1. monoclinic lanthanum copper oxide La₄Cu₂O (space group C2/m): r2SCAN+rVV10 bulk modulus 59 GPa
2. cubic Zr₃GeO₈ (space group P4̄3m): r2SCAN bulk modulus 237 GPa